According to LAK on r2SCAN geometries, an O atom (bonded to 2 In and 2 Zn; 3.35 Å from the defect) at an O vacancy holding one H (charge -1; as H on metal; the missing O was bonded to 2 In and 1 Ga; nearest metals Ga at 2.0 Å, In at 2.4 Å, In at 2.4 Å, Zn at 3.1 Å and Ga at 3.1 Å) in amorphous In-Ga-Zn oxide (In:Ga:Zn = 2:1:3) (remark: such values missed their lab check; a learned potential made the glass; it may ionize in a larger cell; metals trap two of the electrons, and in HSE06 such forms are almost never as stable as charge +1; includes a lasting rearrangement of the glass) has a quadrupole coupling C_Q of ¹⁷O of 2.91 MHz.
According to HSE06 hybrid DFT, the C_i–Sc_Si complex in 4H-carborundum (on the quasi-cubic site of Si, net spin 1 μB at charge 0 and 0 μB at charge -1, in a metastable form at charge -1) (remark: such values missed their lab check) has an emission width at 0 K (hole capture at charge -1) of 0.46 eV.
According to DFT (PBEsol), the band of the symmetric N-C stretch of CH3 bonded to N (mixed with the rock of CH3 bonded to N; one mode per cell) at the reacting site after the step SiMe3(NMe2) → SiMe3* + NMe2* on bare GaN(10-10) surface (1.0 nm² cell) (remark: the product may have lower forms) has a mean length of the stretching bonds of 1.442 Å.
According to harmonic transition-state theory on rev-vdW-DF2, the reaction RhCl(CO)2* → RhCl(CO)* + CO* on Rh(111) precovered with 15.9 Zn per nm² (1.01 nm² cell) (remark: this method missed its lab check on clean surfaces' barriers; may be too fast, as any rise to the separated fragments isn't counted) has a log10 of the reaction probability per collision from the gas (300 °C) of 0.0.
According to HSE06 ΔSCF on r2SCAN+rVV10 geometries, a surface O atom (bonded to 2 Zr, and to Br of the adsorbate; 0.1 Å above the adsorbate-free surface's top heavy atom) beside reacted Br2 (split into Br (on Zr) and Br (on O and Zr)) on clean m-ZrO2(-111) (coverage 0.75 per nm²) (remark: its lab check passed, but had no case like this; other products may be lower) has a core-level O 1s binding energy (from the vacuum level of the adsorbate-free surface, calibrated to one measured line) of 536.37 eV and a core-level O 1s binding-energy shift (relative to the substrate's own line) of 1.19 eV.
According to r2SCAN+rVV10, HNMe2 adsorbed on GaAs(100)-(2×2), ending in As-S pairs (coverage 0.78 per nm², intact) has a shortest bond from adsorbate N to surface As of 2.17 Å, a shortest hydrogen bond (N-H···S, from the adsorbate's H to the acceptor) of 2.67 Å, a largest change in C-N bond length on adsorption of 0.021 Å and a largest change in C-H bond length on adsorption of -0.011 Å.
At the rev-vdW-DF2 level, solid Sn(S2CNEt2)4 (molecular crystal, space group C2/c, 2 formula units per primitive cell) (remark: this method missed its lab check on differences between like compounds; this functional's sublimation energies depend on the pseudopotentials) shows a static sublimation energy (no vibrations) of 257.1 kJ/mol, a sublimation enthalpy at 298 K of 253.0 kJ/mol, an energy to separate the crystal into unrelaxed molecules of 274.0 kJ/mol and an energy change of a free molecule on relaxing from its shape in the crystal of -16.8 kJ/mol.
At the HSE06 hybrid DFT level, a Ni_Ti center in anatase titanium(IV) oxide (I41/amd) (net spin 1 μB at charge -1 and 2 μB at charge -2) (remark: a lower electronic state was found; the host also self-traps holes; such energies were too low in their lab check) shows a vertical emission energy if radiative (hole capture at charge -2) of 0.31 eV and a vertical photoionization energy (hole release from charge -1) of 2.79 eV.